DFT results

At the SCAN+rVV10 level, Sr₃Au₉Ag₂ in C2/m shows a density of electronic states g(E) within roughly 0.4 eV on either side of the Fermi level of 0.264 states/eV per atom.

At the HSE06 level, In₄Bi₃ in R-3 shows a density of electronic states g(E) within roughly 0.4 eV on either side of the Fermi level of 0.401 states/eV per atom.

At the HSE06 level, Sc₅Sn₃ in P6₃/mcm shows a density of electronic states g(E) within roughly 0.4 eV on either side of the Fermi level of 0.485 states/eV per atom.

According to LDA, the (100) surface of Rb2TiCl4Br2 in I4/mmm (10.7 Å film) has an electron affinity of 4.9 eV.